r2SCAN shifted to the HSE06 gap run on PuLaK2O4 [P2/m] finished: computed absorption onset relative to the band gap = 0.29 eV, photon energy at which the direct absorption coefficient reaches 10 μm⁻¹ = 3.69 eV, direct optical absorption coefficient α at λ = 589 nm = 0.00 per μm, ideal solar conversion efficiency of a 0.5 micron thick PV cell without phonon-assisted absorption = 6.0 %
DFT-r2SCAN run on ZnNi3Zr3 [Cmcm] finished: 4d-projected local density of states at the Fermi level per eV per zirconium atom = 1.19, 3d-projected local density of states at the Fermi level per eV per nickel atom = 0.60, 3d-projected local density of states at the Fermi level per eV per zinc atom = 0.015
DFT-r2SCAN run on Zn8MgCa3 [R3m] finished: resistivity–mean free path product along the worst axis = 14.0 ×10⁻¹⁶ Ω m²
DFT-r2SCAN run on GaNiNb [P6_3/mmc] finished: 4d orbital population per Nb atom (occupied states) = 4.3, EF-referenced center of mass of the occupied Nb 4d partial DOS = -2.64 eV, 3d orbital population per Ni atom (occupied states) = 8.8, EF-referenced center of mass of the occupied Ni 3d partial DOS = -2.23 eV, 4s orbital population per Ga atom (occupied states) = 1.1, EF-referenced center of mass of the occupied Ga 4s partial DOS = -7.38 eV
DFT-r2SCAN run on V3Si2 [P4/mbm] finished: atomic volume = 13 A^3/atom
r2SCAN+rVV10 run on HgCaK2Cl6 [R3] finished: electric field gradient Vzz at Ca = 0.62 ×10²¹ V/m², EFG asymmetry (Ca) = 0.00, magnitude of e²qQ/h at the Ca site = 0.614 MHz, highest NQR transition frequency for Ca = 0.132 MHz
r2SCAN+U+rVV10 run on V3SeI3Br4 [P1] finished: intralayer hole effective mass = 1.1 m_e, valence-band density-of-states effective mass = 3.1 m_e, 300 K effective density of valence-band states NV = 1.4e+20 cm⁻³, separation of the two highest valence bands in the VBM spin channel = 0.10 eV, energy distance to the opposite-spin VBM = 0.16 eV
DFT-r2SCAN run on ZnNiCo2N [P4/mmm] finished: electric field gradient Vzz at N = 0.99 ×10²¹ V/m², EFG asymmetry (N) = 0.00, magnitude of e²qQ/h at the N site = 0.487 MHz, highest NQR transition frequency for N = 0.365 MHz